Computed values

With r2SCAN+U, we obtain for Magnéli phase V<sub>4</sub>O<sub>7</sub> an E<sub>f</sub>(V_O) at the surface of 3.36 eV.
Calculations on TiW<sub>7</sub> (Im-3m, No. 229) with DFT-PBEsol yield an average volume per atom of 15.6 Å³ per atom.
With DFT-r2SCAN, we obtain for a neutral O vacancy in CrNbO<sub>4</sub> (Pbcn, No. 60) a change in total cell magnetization due to one vacancy of 0.00 μB.
With r2SCAN+rVV10, we obtain for BaTeF6 (Fdd2) a G of 20 GPa and a modulus of elasticity in tension of 50 GPa.
Calculations on BaMg2F6 (Pnma) with DFT-r2SCAN yield a G of 33 GPa and a modulus of elasticity in tension of 85 GPa.
With DFT-r2SCAN, we obtain for BaAg<sub>2</sub>Sn<sub>2</sub>(112) (I4/mmm, No. 139) a work function φ of 3.89 eV.
Calculations on PaZr<sub>2</sub>(100) (Cmcm, No. 63) with r2SCAN+rVV10 yield a surface energy per unit area of 2.09 J/m^2.
Calculations on K<sub>2</sub>SiP<sub>2</sub> (Ibam, No. 72) with DFT-HSE06 yield an average volume per atom of 27.3 Å³ per atom.
With a search for hops corrected in HSE06 (with a learned potential, which alone relaxed some or all structures), we obtain for AlTaO<sub>4</sub> (C2/m, No. 12) a HSE06 migration barrier of interstitial Cu along the lowest-energy path of 0.617 eV.
With DFT-HSE06, we obtain for ZnBeGe<sub>2</sub>N<sub>4</sub> (Pc, No. 7) an electron Fermi-surface complexity factor calculated with the HSE06 hybrid functional of 1, a HSE06 conduction-band effective mass in the light-mass direction of 0.27 m0, a HSE06 electron effective mass along the heaviest direction of 0.30 m0, a minimum vertical separation between the two lowest conduction bands near the CBM (HSE06) of 1.87 eV, an assured electron Fermi-surface complexity factor N<sub>v</sub>*K* at the HSE06 level of 1 and an assured electron density-of-states effective mass (HSE06) of 0.28 m0.
Calculations on Cu2ZnSnTe3Se (Cm) with DFT-HSE06 yield a calculated bandgap energy of 0.40 eV.
Calculations on Tl<sub>2</sub>Ge<sub>2</sub>Se<sub>5</sub> (C2/c, No. 15) with r2SCAN+rVV10 yield a net spin moment of 0.00 μB/atom.